DFT results

When TlInCr2O8·2H2O (C2/m) is calculated with r2SCAN meta-GGA, the V/N is 12.3 Å³/atom.
We ran r2SCAN+rVV10 on C24H20O10S2 (P-1) and found that its V/N is 9.4 Å³/atom.